Compound, Symmetry, System, Method, Remark, Result
HgSnBi2, Fm-3m, -, HISS+SOC, doubtful, mean density of states in a window of roughly ±0.2 eV centred on EF 0.578 states/eV per atom; mean Fermi velocity ⟨vF⟩ 7.449 10⁵ m/s
tetragonal AgCu5Zn4(110) surface, "P4/mmm, #123", film 6.2 angstroms in thickness, r²SCAN+rVV10, "doubtful: the cells may differ in a second way, such as a distortion that only some of them made, so their differences needn't come from the stated change", mean density of states in a window of roughly ±0.2 eV centred on EF 0.305 states/eV per atom
Au4Ag3In2, -, "thin (001)-oriented layer, around 8 Å in thickness, indices relative to the ordered structure's axes, outermost Ag exchanged for Cu", r2SCAN meta-GGA, -, mean density of states in a window of roughly ±0.2 eV centred on EF 0.283 states/eV per atom
tetragonal Pd8Te(100) surface, "I4/mmm, #139", film 8.3 angstroms in thickness, HSE06 hybrid DFT, -, mean density of states in a window of roughly ±0.2 eV centred on EF 0.601 states/eV per atom
hexagonal Hf6AuAs2(10-10) surface, "P-62m, #189", film 12.8 angstroms in thickness, r2SCAN meta-GGA, -, mean density of states in a window of roughly ±0.2 eV centred on EF 0.833 states/eV per atom
Ta3W2Mo3, Immm, "(100) surface, 8.0 Å film", r²SCAN+SOC, -, mean density of states in a window of roughly ±0.2 eV centred on EF 0.791 states/eV per atom
tetragonal TiNi5Cu2(100) surface, "I4/mmm, #139", film 5.4 angstroms in thickness, v2-sregTM, -, mean density of states in a window of roughly ±0.2 eV centred on EF 0.888 states/eV per atom
hexagonal Hf2GeN, "P6_3/mmc, #194", -, r2SCAN meta-GGA, -, mean density of states in a window of roughly ±0.2 eV centred on EF 0.334 states/eV per atom
tetragonal Ir2PdSi2(100) surface, "P4/mbm, #127", film 17.5 angstroms in thickness, r²SCAN+SOC, -, mean density of states in a window of roughly ±0.2 eV centred on EF 0.396 states/eV per atom
tetragonal RuZn4(110) surface, "I4/m, #87", film 4.4 angstroms in thickness, DFT (PBEsol), -, mean density of states in a window of roughly ±0.2 eV centred on EF 0.561 states/eV per atom
orthorhombic Pd6Cu5Ge(010) surface, "Cmmm, #65", film 6.3 angstroms in thickness, r2SCAN meta-GGA, doubtful, mean density of states in a window of roughly ±0.2 eV centred on EF 0.371 states/eV per atom
rhombohedral Pt2AgB(11-20) surface, "R3m, #160", film 9.1 angstroms in thickness, DFT (PBEsol), -, mean density of states in a window of roughly ±0.2 eV centred on EF 0.304 states/eV per atom
tetragonal ScAlGe(100) surface, "P4/nmm, #129", film 7.7 angstroms in thickness, r²SCAN+SOC, -, mean density of states in a window of roughly ±0.2 eV centred on EF 0.568 states/eV per atom
orthorhombic La2CoPtGe4(010) surface, "Amm2, #38", film 8.6 angstroms in thickness, DFT (PBEsol), -, mean density of states in a window of roughly ±0.2 eV centred on EF 0.592 states/eV per atom
hexagonal Ta2Co3Si(10-10) surface, "P6_3/mmc, #194", film 12.5 angstroms in thickness, r2SCAN meta-GGA, -, mean density of states in a window of roughly ±0.2 eV centred on EF 1.011 states/eV per atom
trigonal LaScNi2Sn2, "P-3m1, #164", -, DFT (PBEsol), -, mean density of states in a window of roughly ±0.2 eV centred on EF 0.497 states/eV per atom
hexagonal Ta2CN(11-20) surface, "P-6m2, #187", film 5.9 angstroms in thickness, r2SCAN meta-GGA, -, mean density of states in a window of roughly ±0.2 eV centred on EF 0.545 states/eV per atom
rhombohedral BaZn2Al(11-20) surface, "R3m, #160", film 4.3 angstroms in thickness, DFT (PBEsol), doubtful, mean density of states in a window of roughly ±0.2 eV centred on EF 0.876 states/eV per atom
trigonal Hf2Zr3N4, "P-3m1, #164", -, HSE06 hybrid DFT, -, mean density of states in a window of roughly ±0.2 eV centred on EF 0.334 states/eV per atom
orthorhombic YGe3(100) surface, "Cmcm, #63", film 4.0 angstroms in thickness, r2SCAN meta-GGA, doubtful, mean density of states in a window of roughly ±0.2 eV centred on EF 0.501 states/eV per atom
tetragonal Ti4N3(100) surface, "I4/mmm, #139", film 10.4 angstroms in thickness, r²SCAN+D3(BJ), -, mean density of states in a window of roughly ±0.2 eV centred on EF 0.569 states/eV per atom
tetragonal TiTa2Mo3(110) surface, "P4/mmm, #123", film 4.5 angstroms in thickness, DFT (PBEsol), -, mean density of states in a window of roughly ±0.2 eV centred on EF 1.454 states/eV per atom
tetragonal Ca3Mg4(101) surface, "I4/mmm, #139", film 11.1 angstroms in thickness, TASK, doubtful, mean density of states in a window of roughly ±0.2 eV centred on EF 0.557 states/eV per atom
BaPtBi3, Pmn21, -, vdW-DF-C09, -, mean density of states in a window of roughly ±0.2 eV centred on EF 0.469 states/eV per atom